First-principles data

When Li2Ga2SeS3 [C2] is calculated with PET-MAD-S 1.6+D3(BJ) (machine-learned potential), the volume is 20.4 Å³/atom.
We ran r2SCAN meta-GGA on orthorhombic Al3Ca2 [No. 43] and found that its volume is 24.5 Å³/atom.